Within vdW-DF3-opt1, trigonal lead cadmium tin sulfide PbCdSnS₃ in P3m1, no. 156 (+1.5% biaxial strain in the (0001) plane) is found to have an energy relative to the unstrained cell of 2.938 meV/atom and a mean in-plane stress, positive in tension of 1.349 GPa. Within PBEsol+D3, monoclinic BrC₃N in P2₁/m, no. 11 (at 2 GPa) (remark: without LO-TO splitting) is found to have a highest zone-center phonon of 2273 cm-1. Within GGA-PBEsol, hexagonal cesium lithium sulfide CsLiS in P6₃/mmc, no. 194 is found to have a volume of 27 Å³/atom. tetragonal lutetium gallium aluminum nitride Lu₃GaAlN₅ in I4mm, no. 107 was studied in r2SCAN meta-GGA, where its hole mass (harmonic mean over directions) equals 0.297 m_e. Cd6PtAg in Amm2 was studied in GGA-PBEsol (remark: doubtful: it relaxed to a cell whose proportions differ from the given one's by over 8%), where its volume equals 20 Å³/atom. ZrPd2Sn in Fm-3m was studied in r2SCAN meta-GGA, where its volume equals 18 Å³/atom. rhombohedral bismuth gallium oxide BiGaO₃ in R3c, no. 161 (on the lattice of BiAlO3) was studied in r2SCAN meta-GGA, where its calculated band gap equals 3.5 eV. monoclinic Al₂BN₄Sc in Pm, no. 6 was studied in DFT-LDA (remark: doubtful: the cell and its end members may not have kept one structure), where its energy of mixing from ScAl3N4 and ScB3N4 in the Pm structure equals 151.8 meV/atom. WAgNi4 in F-43m was studied in HSE06 hybrid DFT, where its calculated band gap equals 0.0 eV. monoclinic H₄S₃SeSr₂ in Cm, no. 8 (-3% uniaxial strain along [001]) was studied in r²SCAN+D3(BJ), where its lowest optical phonon at the zone centre (negative if imaginary) equals 32.07 cm⁻¹. tetragonal CaGeTe₂ in P4/mmm, no. 123 was studied in PET-MAD-S 1.6 (machine-learned potential), where its lowest optical phonon at the zone centre (negative if imaginary) equals -120.1 cm⁻¹. monoclinic Mg₂P₃SbSi₂ in C2, no. 5 (on the lattice of Mg2Si2P3As) was studied in WC, where its calculated band gap equals 0.7 eV.